First-principles data

PBEsol predicts that B4P2AsSb (P3m1) has a formation energy per atom of -0.01 eV per atom.